First-principles data

RPBE ΔSCF on r²SCAN+rVV10 geometries gives a surface W atom (bonded to 10 W, and to O of the adsorbate; 0.1 Å above the adsorbate-free surface's top heavy atom; one of 2 alike) beside intact adsorbed MeCHO on uncovered (110) face of tungsten (coverage 0.88 × 10¹⁴ cm⁻²) (remark: its lab check passed, but had no case like this) a core-level W 4f7/2 binding energy (from the Fermi level, calibrated to one measured line) of 31.38 eV and a core-level W 4f7/2 binding-energy shift (relative to the substrate's own line) of -0.01 eV.